When W_Sc in tetragonal B4C4ScSr [No. 83] (on 1 of 4 sublattice sites) is calculated with GGA-PBEsol, the substitution energy is 4.63 eV.
When the (11-20) surface of ScGaN2 [P3m1] (10.1 Å film) is calculated with r²SCAN, the electron affinity is 2.18 eV.